Computed values

formula, space group, system, theory, result, measured
NbB2, P6/mmm, on the lattice of WB2, PBEsol, D(E) averaged from about 0.2 eV below to about 0.2 eV above EF 0.330 states/eV per atom; average band velocity magnitude at EF 8.697 10⁵ m/s; Hill shear modulus 238.0 GPa; isotropic Young's modulus in the Voigt–Reuss–Hill (VRH) scheme 585.5 GPa; elastic stiffness c11 728.5 GPa; elastic stiffness c12 148.0 GPa, unstrained NbB2 (P6/mmm): Young's modulus = 630 GPa
PdTa, P4/nmm, "+3% biaxial strain in the (001) plane, other dimensions held", HSE06, D(E) averaged from about 0.2 eV below to about 0.2 eV above EF 0.354 states/eV per atom; average band velocity magnitude at EF 6.800 10⁵ m/s, -